DFT results

Ag2K2TeO6 (space group C2/m, monoclinic)
functional: r2SCAN meta-GGA
magnetic moment per atom: 0.00 μ_B/atom

Ca5(AsO4)3(O2) (space group P63/m)
functional: r2SCAN meta-GGA
magnetic moment per atom: 0.05 μ_B/atom

Ir2FeGa (space group Fm-3m)
functional: r2SCAN meta-GGA
magnetic moment per atom: 1.14 μ_B/atom

vacancy-ordered double perovskite Cs2WCl6 (space group Fm-3m)
functional: r2SCAN+U+rVV10
magnetic moment per atom: 0.00 μ_B/atom

FeN2H6PO4 (space group P21/c, monoclinic)
functional: r2SCAN+U
magnetic moment per atom: 0.00 μ_B/atom

Ag3La4 (space group I4/mmm, tetragonal)
functional: r2SCAN meta-GGA
magnetic moment per atom: 0.31 μ_B/atom

Ag2BF6 (space group Pmc21, orthorhombic)
functional: r2SCAN meta-GGA
magnetic moment per atom: 0.11 μ_B/atom

UAgBa3S6 (space group R-3c, rhombohedral)
functional: r2SCAN+rVV10
magnetic moment per atom: 0.00 μ_B/atom

ReLiKBr6 (space group P-31c, trigonal)
functional: r2SCAN+rVV10
magnetic moment per atom: 0.00 μ_B/atom

Al4Fe7Cr (space group P-3m1, trigonal)
functional: r2SCAN meta-GGA
magnetic moment per atom: 0.00 μ_B/atom

K4LiCe3S8 (space group R-3m)
functional: r2SCAN+rVV10
magnetic moment per atom: 0.06 μ_B/atom

EuPS3 (space group P21/c)
functional: r2SCAN meta-GGA
magnetic moment per atom: 1.40 μ_B/atom